Calculated properties

compound, case, theory, remark, result
polar orthorhombic (Pca21) HfO2 with Al on 12.5% of the cation sites and compensating vacancies on 3.12% of the O sites, "(001) film at -2% biaxial strain, one quasi-random Hf28Al4O62 cell, lowest unconstrained path found for polarization reversal in 32 formula units", HSE06 on r2SCAN+rVV10 geometries, not checked against measurements; a more distorted form of the stress-free polar phase is lower, switching barrier 1.8 meV per formula unit
Hf0.5Zr0.5O2 (polar orthorhombic Pca2₁) doped with Sc on 12.5% of the cation sublattice and charge-balanced by vacancies on 3.12% of O sites, "(001)-oriented film at 0% biaxial strain, single Hf14Zr14Sc4O62 special quasirandom structure, lowest unconstrained polarization-switching path found for 32 formula units", GGA-PBEsol, not checked against measurements, switching barrier 21.6 meV per formula unit
HfO2 (polar orthorhombic Pca2₁) doped with Gd on 6.25% of the cation sublattice and charge-balanced by vacancies on 1.56% of O sites, "(001) layer under equibiaxial strain of +1%, one Hf30Gd2O63 special quasi-random cell, domain-wall-free polarization reversal through the tetragonal phase", GGA-PBEsol, "not checked against measurements; the tetragonal structure is no minimum here, so the path may pass by others", "switching barrier 68.7 meV per formula unit; energy of the reversed state relative to the start, with the dopants left in place 19.7 meV per formula unit; spontaneous polarization (half the charge switched along c) 46.3 μC/cm²"
polar orthorhombic HfO2 (space group Pca2_1) with 3.12% of the cations replaced by Ca and 3.12% by W, "unstressed, one Hf30CaWO64 SQS, uniform polarization inversion, SA-type oxygen displacement across the cation planes, Pbcm structure on the path", GGA-PBEsol, not checked against measurements, "switching barrier 162.3 meV per formula unit; energy of the reversed state relative to the start, with the dopants left in place 0.5 meV per formula unit; spontaneous polarization (half the charge switched along c) 68.3 μC/cm²"
HfO2 (polar orthorhombic Pca2₁) doped with Nd on 6.25% of the cation sublattice and charge-balanced by vacancies on 1.56% of O sites, "ε = -2% (biaxial), (111) film, Hf30Nd2O63 SQS supercell, uniform P reversal, oxygen moving across the cation planes via a Pbcm structure", r²SCAN, not checked against measurements, "switching barrier 156.0 meV per formula unit; energy of the reversed state relative to the start, with the dopants left in place 12.4 meV per formula unit; spontaneous polarization (half the charge switched along c) 66.9 μC/cm²"
wurtzite-type ZnO containing Hf at 2.08% of cation sites and charge-balancing cation vacancies at 2.08% of cation sites, "zero stress, single Zn46HfO48 SQS, homogeneous polarization switching via the nonpolar h-BN-like phase", r2SCAN+rVV10, not checked against measurements, "switching barrier 76.2 meV per formula unit; energy of the reversed state relative to the start, with the dopants left in place 0.0 meV per formula unit; spontaneous polarization (half the charge switched along c) 80.1 μC/cm²"
In-Gd co-doped wurtzite AlN with 16.7% In and 16.7% Gd on the cation sites, "0 GPa, one Al32In8Gd8N48 quasirandom supercell, lowest of the unconstrained ferroelectric switching paths found, 48 formula units", r2SCAN+rVV10, not checked against measurements, switching barrier 64.9 meV per formula unit
Be-Hf co-doped wurtzite GaN with 8.33% Be and 8.33% Hf on the cation sites, "0 GPa, one Ga40Be4Hf4N48 quasirandom supercell, lowest of the unconstrained ferroelectric switching paths found, 48 formula units", r2SCAN+rVV10, not checked against measurements, switching barrier 100.8 meV per formula unit